Computed values

(010) SnZnBa₂ surface [P2₁/m, No. 11], 7.2 Å thick film / GGA-PBEsol / work function 2.8 eV
VCo3 [Pm-3m], Ru substituting for V, 1 in 8 / HSE / density of states within about 0.4 eV of the Fermi level 0.558 states/eV per atom
Al₅Ru₆P [Immm, No. 71], neutral Al antisite on the Ru site (Al_Ru) (next to 6 Al, 2 P and 6 Ru), 24-atom supercell, referenced to the pure elements / PET-OMat-S (machine-learned potential) / defect formation energy 0.2 eV
Nb₃Ta₂C₂N₃ [P3m1, No. 156], neutral missing Nb atom (V_Nb) (site 2 of 3), 40-atom supercell, referenced to the pure elements / GGA-PBEsol / defect formation energy 4.3 eV
In₃ScS₆ [P2₁/m, No. 11], neutral missing S atom (V_S) (site 5 of 6), 40-atom supercell, referenced to the pure elements / HSE (remark: doubtful: it includes the strain energy of another functional's geometry) / defect formation energy 3.4 eV
PdEuGe₃ [I4mm, No. 107] / GGA-PBEsol / calculated band gap 0.0 eV
(110) Y₂SiS surface [I4₁/amd, No. 141], 9.9 Å thick film / optB88-vdW / work function 3.9 eV
(101̄0) Sn₆PtSr₂ surface [P3̄m1, No. 164], 11.6 Å thick film / HSE / work function 3.2 eV
SnTi₂ [I4/mmm, No. 139] / DFT-LDA / density of states within about 0.2 eV of the Fermi level 1.005 states/eV per atom / mean Fermi velocity 1.937 10⁵ m/s
Cd4ZnSeTe4 [Cm] / Stillinger-Weber (force field) / bulk modulus 47 GPa
SnMg₃STe₃ [Cm, No. 8] / PET-MAD-S 1.6 (machine-learned potential) / bulk modulus 41 GPa
Ni₂SeS₃, 2D sheet / HSE / ionization potential 5.9 eV
A15 IrV₃ [Pm3̄n, No. 223], Pb dopant on an Ir site (Pb_Ir), 12.5% Pb substitution / r²SCAN / density of states within about 0.4 eV of the Fermi level 0.842 states/eV per atom
Al₃InB₂As₆ [P1, No. 1], Ga dopant on an Al site (Ga_Al) (site 2 of 3), 1 out of 6 / r2SCAN+SOC (remark: doubtful: it includes the strain energy of another functional's geometry) / substitution energy 0.3 eV
(100) CuFrO₂ surface [Cmcm, No. 63], 13.7 Å thick film / r²SCAN / calculated smallest direct gap 1.349 eV
orthorhombic PdSi, As dopant on a Pd site (As_Pd), 1 out of 16 / r²SCAN / lattice constant a 5.546 Å / lattice constant b 3.501 Å / lattice constant c 6.217 Å / mean distance from the doped site to its 10 nearest neighbours 2.819 Å / change in volume per atom 2.249 %